Computed values

With LAK on r²SCAN geometries, we obtain for an In atom (neighbours O at 2.03, 2.16, 2.21 and 2.24 Å; nearest metal In at 3.03 Å; 2.46 Å from the defect) at an O vacancy (charge +1; the missing O was bonded to 2 In and 2 Zn; nearest metals In at 2.2 Å, Zn at 2.4 Å, In at 2.5 Å, Zn at 2.6 Å and Ga at 3.7 Å) in low-density amorphous structure of InGaZnO4 at 5.24 grams per cubic centimetre (remark: not checked against measurements; a learned potential made the glass; the isotropic part lacks core polarization; this form is never the stable one in HSE06) an a_iso(¹¹⁵In) of 1725 MHz, a ¹¹⁵In hyperfine interaction along the principal axis of weakest coupling of 1674 MHz, a second-strongest principal hyperfine coupling to the indium-115 nucleus of 1681 MHz and a ¹¹⁵In HFCC (largest-magnitude principal component) of 1819 MHz.